rhombohedral Na$_2$Ge$_2$AsP (R3m, no. 160) / DFT (PBE) / mean electron effective mass: 0.26 electron masses